Computed values

- Co5Si9P (P-1): DFT (r2SCAN) shear modulus 77 GPa, Young's modulus 205 GPa
- K2Pt2Ge (C2221): DFT (r2SCAN) average volume per atom 24.7 Å^3/atom
- Be<sub>2</sub>Hf<sub>7</sub>O<sub>16</sub> (Fm-3m): DFT (r2SCAN) magnetization M 0.00 Bohr magnetons per atom
- KCuO(100) surface (Cmcm): DFT (r2SCAN) surface energy γ 0.34 J m⁻²
- K<sub>2</sub>CuCdSiAs<sub>3</sub> (Pm), gap: HSE06, wavelength: 589, thickness: 500: r²SCAN with spin-orbit coupling, by independent particles and with the shift to HSE06's gap polarization anisotropy of the absorption onset with spin-orbit coupling 1.64 eV, optical absorption coefficient at 589 nm including spin-orbit coupling 25.03 per μm, upper limit of solar power conversion efficiency (PCE) for a 500 nm film with SOC included 19.9 %, electronic part of the relative permittivity at the IPA level with spin-orbit effects 8.62
- Cu<sub>2</sub>Zn<sub>2</sub>Ga (P3m1): DFT (r2SCAN) mass per unit volume 7.65 g/cm³, formation energy with respect to competing phases 12 meV atom⁻¹, atomisation energy per atom 2.82 eV/atom, N(E<sub>F</sub>) 0.23 per eV per atom
- LiBa<sub>4</sub>Ir<sub>3</sub>N<sub>6</sub>(211) surface (Im-3m): DFT (r2SCAN) ionization energy 4.61 eV
- tungsten dinitride (P-6m2): an optimally tuned hybrid (PBE-based, with a spin-orbit correction) calculated E<sub>g</sub>,dir − E<sub>g</sub>,fund (OT hybrid functional) 0.28 eV